DFT results

Calculations on ScHfTaO6 [P42nm] with PBEsol (remark: without LO-TO splitting) yield a highest Γ-point phonon frequency of 821 1/cm.
Calculations on a (110)-oriented surface of Ca2PtAu intermetallic [P4/mmm, no. 123] (t_film = 5.0 Å) with HSE03 yield a calculated band gap Eg of 0.00 eV.
Calculations on TaW7 [P-4m2] with HSE06 yield an electronic density of states near the Fermi level (within about 0.4 eV) of 0.406 states/eV per atom.
With PBEsol, we obtain for Li2ReI6 (lithium rhenium iodide) [P-31m, no. 162] (remark: not the ground state) a highest spin magnetic moment among all atomic sites of 2.506 μ_B.
Calculations on ordered Ag2Te1.5Se0.5S [Cm, no. 8] with r2SCAN yield a theoretical density of 6.055 g/cc, a nearest-neighbor distance averaged over all atoms of 2.524 angstrom, a unit-cell edge length a of 16.95 angstrom, a b lattice parameter of 4.260 angstrom, a c lattice constant of 7.275 angstrom and a lattice parameter β (conventional cell) of 92.12 °.
With PBEsol, we obtain for a Mn-for-Cu substitution (Mn_{Cu}) in AuCu3 intermetallic [P6_3/mmc, no. 194] (sublattice concentration 1/18) a substitution energy of 0.34 eV.
Calculations on a neutral O vacancy (V_{O}) in TiCsO6I [P312, no. 149] (calculated in a cell of 27 atoms) with r2SCAN+D3(BJ)-ATM yield a calculated maximum bandgap in the neighbourhood of the Fermi energy of 2.545 eV and a calculated E_gap (HOMO-LUMO) of 2.545 eV.
With HSE06, we obtain for a (11-20)-oriented surface of MgBe2P2 (magnesium beryllium phosphide) [P-3m1, no. 164] (t_film = 10.9 Å) a γ_surf of 0.93 J/m².
Calculations on a neutral Fe antisite on the Pt site (Fe_{Pt}) in Fe3Pt intermetallic [Pm-3n, no. 223] (calculated in a cell of 32 atoms) with PBEsol+DMFT yield a largest local d moment surviving at long times in the paramagnet of 2.444 μ_B and a largest instantaneous d-shell magnetic moment of 2.720 μ_B.
Calculations on a neutral Ir vacancy (V_{Ir}) in MgFeIr2 intermetallic [P4/mmm, no. 123] (calculated in a cell of 32 atoms) with PBEsol+DMFT yield a largest local d moment surviving at long times in the paramagnet of 1.528 μ_B and a largest instantaneous d-shell magnetic moment of 2.264 μ_B.
With BEEF-vdW, we obtain for a (110)-oriented film of Sc3Pd2Zn intermetallic (≈9 Å thick, Pd → Au substitution at the outermost Pd sites) a work function Φ of 3.86 eV.
Calculations on a (100)-oriented surface of Pd4Ag3Ga intermetallic [I4/mmm, no. 139] (t_film = 10.4 Å) with PBEsol yield a γ_surf of 1.40 J/m².
With PET-OMat-S (machine-learned potential), we obtain for the (10-10) surface of Hf3IrAl3Si2 [P-62m] (17.0 Å film) a γ_surf of 1.56 J/m².
Calculations on Rh2CuAl3 intermetallic [P2/m, no. 10] with HISS yield a calculated band gap Eg of 0.00 eV.
With HSE06, we obtain for Au2Al [Cmc21] an electronic density of states near the Fermi level (within about 0.4 eV) of 0.255 states/eV per atom.
With vdW-DF-C09, we obtain for a (10-11)-oriented surface of Au7Ag6 intermetallic [R-3m, no. 166] (t_film = 9.3 Å) a work function Φ of 4.57 eV.